DFT results

formula  symmetry  case  theory  average electron effective mass [m_0]  expt.
PN2F5  Immm  -  DFT-LDA  2.08  -
cadmium sulfide  P6_3mc, hexagonal  -  PBEsol+D3  0.12  CdS (phase not stated): electron mass = 0.2 m_e (isotropic)
MgHgCd2Te4  R3m  on the lattice of MgHgZn2Te4  HSE06 hybrid DFT  0.10  -
C4H21NO6  P2_1/m, monoclinic  at 0.5 GPa  HSE06+D3(BJ)  0.87  -
SnGeO3  Cmcm, orthorhombic  -  DFT (PBEsol)  0.52  -
MgSc2Se2Te2  C2, monoclinic  -  r2SCAN meta-GGA  1.30  -
Na2TaBiO6  R3, rhombohedral  -  DFT (PBEsol)  0.50  -
C5FeO5  C2/c, monoclinic  at 1 GPa  mBEEF  3.47  -